MgCdZn3Te5 (space group Imm2) was studied in PET-MAD-S 1.6 (machine-learned potential), where its bulk elastic modulus equals 42 GPa.
Au2Al (001) (space group Pnma) (8.9 Å film) was studied in LDA, where its calculated E_gap equals 0.00 eV. When bulk Au2Al (phase not stated) is measured, the band gap is 0 eV (metallic, no gap).
Within PBEsol, NiFe (space group P63/mmc) is found to have an a of 2.477 angstrom and a c of 8.099 angstrom.
Within HSE06, Mg2GaAl2 (001) (space group P2/m) (20.7 Å film) (remark: doubtful: it includes the strain energy of another functional's geometry) is found to have a specific surface energy of 0.91 J m-2.
A 2D form of VSe2H (space group R3m) (3 layers) was studied in rVV10, where its calculated min. direct gap equals 1.572 eV.
Within r2SCAN, Be substituting for B in Mg3BN3 (space group P4/mmm) (1 in 8) is found to have a net μ_spin per cell of 1 μB and a largest atomic spin magnetic moment of 0.123 μB.
Within r2SCAN+D3(BJ), a sheet of HgTeCl (space group P-1) (1 layer) is found to have a cleaving energy of 0.40 J m-2.
Ga substituting for Al in CrMn2Al (space group P4/mmm) (25% Ga) was studied in BEEF-vdW (remark: doubtful), where its D(E) averaged from about 0.4 eV below to about 0.4 eV above E_F equals 1.125 states/eV per atom, its spin polarization near E_F equals -28.75 %, its net μ_spin per cell equals 13.78 μB and its largest atomic spin magnetic moment equals 3.048 μB.
Within r2SCAN+SOC, a neutral Cl vacancy in Tl3SCl (space group C2/m) (30-atom cell, from the pure elements) (remark: doubtful: it includes the strain energy of another functional's geometry) is found to have a defect formation enthalpy ΔH_f of 2.75 eV.
The (100) surface of SrMg2Zn2 (space group I4/mmm) (13.3 Å film) was studied in TM, where its work function Φ equals 3.38 eV.
Within LDA, BaMnP2S8 (11-20) (space group P-3) (8.7 Å film) is found to have a work function Φ of 5.84 eV.
Within HSEsol, Ti4Ni2P3 (space group Amm2) is found to have a D(E) averaged from about 0.4 eV below to about 0.4 eV above E_F of 0.367 states/eV per atom.
Ba6Ni2S7O (space group C2) was studied in r2SCAN (remark: doubtful: it includes the strain energy of another functional's geometry), where its enthalpy of mixing ΔH_mix from the R-3c end members Ba3NiO4 and Ba3NiS4 equals 46.30 meV/atom.
Neutral antisite S on the Se sublattice in Ba2TaS2Se2 (space group I4/mmm) (35-atom cell, from the pure elements) was studied in r2SCAN+rVV10, where its defect formation enthalpy ΔH_f equals -0.27 eV.
Ru2Ir2Co5Pt (space group C2/m) was studied in MACE-MPA-0 (machine-learned potential), where its heat of formation equals 0.09 eV per atom.
ScPdIn2 (space group C2/m) was studied in PET-MAD-S 1.6 (machine-learned potential), where its V/N equals 20.2 Å³/atom.
Within PBEsol, ErFe2B2 (space group I4/mmm) is found to have an a of 3.552 angstrom, a c of 9.236 angstrom, a theoretical density of 8.568 g/cc, a nearest-neighbor distance averaged over all atoms of 2.165 angstrom and a closest atom–atom distance of 1.985 angstrom. Measurements on it find a = 3.515, c = 9.387 Å (ThCr2Si2 type, 298 K).
Bi substituting for W (next to 5 S and 1 Te) in a sheet of ordered WS1.5Te0.5 (1 in 12) was studied in r2SCAN+D3(BJ) (remark: doubtful), where its ionization potential (IP) equals 5.59 eV.
Within r2SCAN, InGa2As2Sb (100) (space group Imm2) (6.3 Å film) is found to have a specific surface energy of 0.58 J m-2.
Within HSE06, Zn substituting for Li in Li3SrTa4O12 (space group Im-3) (1 in 6) is found to have a D(E) averaged from about 0.4 eV below to about 0.4 eV above E_F of 0.150 states/eV per atom.
Within r2SCAN, a neutral S vacancy defect (next to 5 Pb and 1 Sn) in Pb3SnS4 (space group P21/m) (32-atom cell) is found to have a mean radial displacement of the defect's first coordination shell (positive outward) of -0.129 angstrom and a maximum atomic displacement in the host lattice of 0.330 angstrom.
The (11-20) surface of CsRhSe2 (space group R3m) (5.8 Å film) was studied in r2SCAN, where its ionization potential (IP) equals 3.15 eV.
A 2D form of TaNi2Te2 (space group Pnma) (2 layers) was studied in r2SCAN+rVV10, where its work function Φ equals 4.47 eV.
Within PBEsol, a (11-20) film of SrAlSiH (about 8 Å thick, with Cl for the outermost H) is found to have an electron affinity χ of 3.68 eV.